formula; system; method; remark; result
S substituting for Al at the Σ3 (112)[1-10] symmetric tilt grain boundary in CsCl-type RuAl; most stable site, one solute atom per 0.87 nm²; DFT (r2SCAN); the host has moments that may be an artifact; "shortest S–Ru interatomic distance involving the solute 2.32 angstrom; shortest S–Al interatomic distance involving the solute 2.85 angstrom; Bader charge of the sulfur solute -0.65 e; Voronoi polyhedral volume of the S solute atom 12.8 Å^3"
S at the Ru(0001)/TiN(111) coincidence interface with Ti-terminated TiN; most favorable segregation site, 1 solute per 1.01 nm², supercell with 16:13 surface cells, rotation angle 13.9°, in-plane strains in TiN of 0.3% and 0.3%; DFT (r2SCAN); an idealized interface, with no sites tried inside the TiN; "shortest S–Ru interatomic distance involving the solute 2.31 angstrom; shortest S–Ti interatomic distance involving the solute 2.41 angstrom; Bader charge of the sulfur solute -0.75 e; m_Hirshfeld of the S solute 0.00 μ_B; Voronoi polyhedral volume of the S solute atom 13.2 Å^3"